First-principles data

Formula  Theory  Transition-state C–C bond length for the bond being broken [angstrom]  Magnitude of the TS imaginary frequency with the slab atoms held fixed [cm⁻¹]  net Bader charge of the adsorbate at the transition state [e]  Zero-point energy correction to the forward activation energy [eV]
the reaction C2H2* → 2 CH* on Ir(211)  rev-vdW-DF2  2.00  601  -0.54  -0.09
cyclo[C(CHC)CHCHCHCH]_ad → CHCHCHC(CH)CHC_ad on the (111) surface of Rh  rev-vdW-DF2  1.99  476  -0.65  -0.08
CH3C(CH)N(a) → CH3CN(a) + CH(a) on the molybdenum (110) surface  rev-vdW-DF2  1.95  365  -1.84  -0.10